Simulation summary

crystal & space group & method & remark & result \\
\hline
ScCoCuAl & F$\bar{4}$3m, #216 & r²SCAN & - & shortest Co–Al bond length 2.65 Å; shortest Sc–Co bond length 2.65 Å; shortest Sc–Cu bond length 2.65 Å \\
CrFe & Cmme, #67 & r²SCAN & - & density of states at the Fermi level 0.67 per eV per atom \\
Ca$_3$Ag$_2$Zn$_4$ & C2/m, #12 & r²SCAN & - & interband part of Im ε(ω) at a photon energy of 3 eV 3.5; interband part of Im ε(ω) at a photon energy of 5 eV 4.4 \\
ordered Ba$_{0.75}$Ca$_{0.25}$Mg & P4/mmm, #123 & r²SCAN & - & width of the photon-energy range with hyperbolic dispersion 0.00 eV; interband ε$_2$ averaged over 800–2500 nm 23 \\
Sr$_8$Ag & I4/mmm, #139 & r²SCAN & - & silver 4d occupation number per atom 9.9; centroid of the occupied Ag 4d PDOS (E$_F$ = 0) -4.42 eV \\
Pt2Zn3Ge2 & P63/mmc & r²SCAN & - & width of the photon-energy range with hyperbolic dispersion 0.00 eV; interband ε$_2$ averaged over 800–2500 nm 36 \\
Na2PbNpBr8 & P2/m & r²SCAN+rVV10 & - & size of the spin moment per neptunium atom with spin-orbit interaction included 2.83 μB \\
beta1-F$_6$K$_2$U & - & r²SCAN+U & - & maximum sphere-projected spin moment 1.70 μB \\
Cs$_2$KGdI$_6$ & Fm$\bar{3}$m, #225 & r²SCAN+rVV10 & - & net magnetic moment μ 0.70 μ_B/atom \\
NiSb$_2$F$_{12}$ & P$\bar{1}$, #2 & r²SCAN+U+rVV10 & - & C$_{11}$ 55.1 GPa; C$_{12}$ 17.3 GPa; C$_{13}$ 14.3 GPa; C$_{22}$ 80.0 GPa; C$_{23}$ 20.3 GPa; C$_{33}$ 45.0 GPa \\
Au$_4$Ga$_4$Sn$_3$ & Immm, #71 & r²SCAN & - & interband part of Im ε(ω) at a photon energy of 0.5 eV 132; interband part of Im ε(ω) at a photon energy of 0.75 eV 81; interband part of Im ε(ω) at a photon energy of 1 eV 70; interband part of Im ε(ω) at a photon energy of 1.25 eV 60; interband part of Im ε(ω) at a photon energy of 1.5 eV 51; interband part of Im ε(ω) at a photon energy of 2 eV 26 \\
(P$_3$N$_5$H$_5$Cl$_4$)(P$_2$O$_2$NCl$_4$) & P$\bar{1}$, #2 & r²SCAN+rVV10 & - & mean Bader atomic volume of phosphorus 4.3 Å³; mean Bader atomic volume of oxygen 18.3 Å³; mean Bader atomic volume of nitrogen 18.5 Å³; mean Bader atomic volume of hydrogen 2.7 Å³; mean Bader atomic volume of chlorine 31.5 Å³ \\
Ba$_6$Nd$_2$Ti$_4$O$_{17}$ & P6$_3$/mmc, #194 & r²SCAN & 4f levels left out & formation energy relative to the convex hull 19 meV atom⁻¹; mass per unit volume 5.54 g/cm3 \\
Ni$_6$SnSe$_2$ & I4mm, #107 & r²SCAN & - & ρλ along the worst axis 84.0 ×10⁻¹⁶ Ω m²; degree of spin polarization of the current 6 % \\
Pt2Cu3Zn6 & P1 & r²SCAN & - & interband part of Im ε(ω) at a photon energy of 0.5 eV 90; interband part of Im ε(ω) at a photon energy of 0.75 eV 64; interband part of Im ε(ω) at a photon energy of 1 eV 44; interband part of Im ε(ω) at a photon energy of 1.25 eV 29; interband part of Im ε(ω) at a photon energy of 1.5 eV 20; interband part of Im ε(ω) at a photon energy of 2 eV 11 \\
FePO4·H2O & C2/c & r²SCAN+U & - & oxygen 2p occupation number per atom 5.1; centroid of the occupied O 2p PDOS (E$_{VBM}$ = 0) -3.48 eV \\
NbIrGa & P$\bar{6}$m2, #187 & r²SCAN & - & interband part of Im ε(ω) at a photon energy of 3 eV 20; interband part of Im ε(ω) at a photon energy of 5 eV 17 \\
Cs4NaPu3O12 & Im-3m & r²SCAN & - & formation energy relative to the convex hull 2 meV atom⁻¹; cohesive energy 4.82 eV atom⁻¹; mass per unit volume 7.13 g/cm3; ΔE$_f$ with SOC -2.512 eV atom⁻¹ \\
Co2Pt3Zn & P4/mmm & r²SCAN & - & ħω_p (intraband, unscreened) 6.35 eV; minimum unscreened ħω_p over polarizations 6.01 eV; quasi-static Q$_{LSPR}$ (−ε$_1$/ε$_2$) at 633 nm 0.15; solar-weighted absorptance of an optically thick sample 34 %; VLT (10 nm film) 19 %; width of the photon-energy range with hyperbolic dispersion 0.00 eV \\
CaMn(SO$_4$)$_2$ & P$\bar{3}$m1, #164 & r²SCAN+U & - & shortest S–O bond length 1.46 Å; shortest Mn–O bond length 2.15 Å; shortest Ca–O bond length 2.49 Å \\
C$_{22}$H$_{32}$N$_2$NiO$_{10}$ & P1, #1 & r²SCAN+rVV10 & - & EFG V$_{zz}$ (Ni) -5.09 ×10²¹ V/m²; Ni-site field-gradient asymmetry parameter 0.80; magnitude of the Ni quadrupole coupling constant 19.9 MHz; max. NQR freq. (Ni) 11.0 MHz \\
Sr$_2$Mg(OH)$_6$ & P2$_1$/c, #14 & r²SCAN & - & electron density-of-states effective mass 0.44 m₀; 300 K effective density of conduction-band states N$_C$ 7.4e+18 per cm³; CB1–CB2 separation 1.92 eV; effective mass (holes) 5.1 m₀; density of states effective mass of holes 5.5 m₀; effective density of states at the valence band edge at room temperature 3.2e+20 per cm³ \\
Pd$_7$GaTe$_2$ & I4/mmm, #139 & r²SCAN & - & calculated energy band gap 0.00 eV \\
SrRhSn & C2/m, #12 & r²SCAN & - & EFG V$_{zz}$ (Sn) 19.8 ×10²¹ V/m²; Sn-site field-gradient asymmetry parameter 0.76 \\
C$_{16}$H$_{14}$Ag$_2$CuN$_6$ & C2/c, #15 & r²SCAN+rVV10 & - & formation energy relative to the convex hull 278 meV atom⁻¹; cohesive energy 4.91 eV atom⁻¹; mass per unit volume 2.11 g/cm3 \\
Ba$_6$Pd$_2$Pt & Pnnm, #58 & r²SCAN & - & EFG V$_{zz}$ (Pd) -0.71 ×10²¹ V/m²; Pd-site field-gradient asymmetry parameter 0.36; magnitude of the Pd quadrupole coupling constant 11.4 MHz; max. NQR freq. (Pd) 3.33 MHz \\
tetragonal spinel NiCr$_2$O$_4$ & - & r²SCAN+U & - & K/μ 3.00; compressional wave velocity 7.29 km s⁻¹; transverse wave speed c$_T$ 3.50 km s⁻¹; Debye sound velocity v$_D$ 3.94 km s⁻¹; Debye temperature 538 K; theoretical minimum κ$_L$ 1.7 W/(m·K) \\
KYbP$_2$O$_7$ & P2$_1$/c, #14 & r²SCAN shifted to the HSE06 gap & - & E$_{onset}$ (direct absorption, α = 1/μm) 5.03 eV; calculated excess of the optical onset over the energy gap 0.04 eV; E$_{onset}$ (direct absorption, α = 10/μm) 11.32 eV; direct-transition absorption coefficient α(589 nm) 0.00 per μm; maximum theoretical PV efficiency for a 0.5-micrometer-thick absorber (direct absorption only) 0.0 % \\
C16H14MnN8 & P21/c & r²SCAN+rVV10 & - & electron density-of-states effective mass 4.4 m₀; 300 K effective density of conduction-band states N$_C$ 2.3e+20 per cm³; ΔE to next CB (same spin) 0.00 eV; density of states effective mass of holes 18 m₀; effective density of states at the valence band edge at room temperature 1.9e+21 per cm³; splitting between the top valence band and the next same-spin band 0.00 eV \\
Ti$_4$Ru$_7$Sb$_6$ & Im$\bar{3}$m, #229 & r²SCAN & - & optical reflectivity R at 450 nm 53 %; optical reflectivity R at 550 nm 57 %; optical reflectivity R at 633 nm 52 %; optical reflectivity R at 650 nm 51 % \\
TaZn & P4/mmm, #123 & r²SCAN & - & atomic volume 16.0 Å³/atom \\
Li$_3$SbSe$_4$ & I$\bar{4}$2m, #121 & r²SCAN+rVV10 shifted to the HSE06 gap & - & calculated excess of the optical onset over the energy gap 0.13 eV; E$_{onset}$ (direct absorption, α = 10/μm) 2.79 eV; direct-transition absorption coefficient α(589 nm) 0.00 per μm; maximum theoretical PV efficiency for a 0.5-micrometer-thick absorber (direct absorption only) 11.1 % \\